DFT results

We ran DFT (r2SCAN) on Ti2WAl2 (No. 127) and found that its lowest zone-centre optic mode frequency (negative when imaginary) is 73.93 cm-1.